compound & system & functional & remark & stable charge with the Fermi level at the VBM of In0.5Ga0.5As [e] & stable charge with the Fermi level at the CBM of In0.5Ga0.5As [e] \\
\hline
Ga-on-As substitution close to the Al$_2$O$_3$/In$_{0.5}$Ga$_{0.5}$As(001) interface, In$_{0.5}$Ga$_{0.5}$As cation-terminated & d = 5.0 Å from interface 1 on the In$_{0.5}$Ga$_{0.5}$As side, upper In$_{0.5}$Ga$_{0.5}$As (001) face with cation termination contacting Al$_2$O$_3$, 2×Ga + 2×In coordination & DFT-HSE06 & one site in one model; shallow levels aren't counted & 0.00 & -1 \\